Simulation summary

formula; symmetry; case; theory; remark; cutoff phonon mean free path for 50% accumulation of κ_lat [nm]
ZnInGaO₄; R3m, No. 160; As replacing Ga (As(Ga)), RTA, T = 300 K, defect concentration 1×10²⁰ cm⁻³, charge state 0, ordered model; PBEsol (partly with r2SCAN force constants) + T-matrix and Boltzmann transport; "the same calculation in r2SCAN missed its lab check; the real, disordered material conducts heat much less well"; 200